[TASK on r²SCAN+rVV10 geometries] HfS₂:As (space group P-3m1) with As substituting 1.04% of S, [As_S] = 3.1×10²⁰ cm⁻³, bulk layered material, ordered neutral dopants, lattice constants fixed at pristine r2SCAN+rVV10 values, SOC neglected (remark: not checked against measurements): calculated mean energy of the second-lowest minority-spin As p level in the gap (above the valence band edge) = 0.86 eV, calculated bottom of the second-lowest minority-spin As p level in the gap (above the valence band edge) = 0.84 eV, calculated top of the second-lowest minority-spin As p level in the gap (above the valence band edge) = 0.87 eV, filling of the second-lowest minority-spin As p level in the gap = 0.0 %, share on As of the second-lowest minority-spin As p level in the gap = 37 %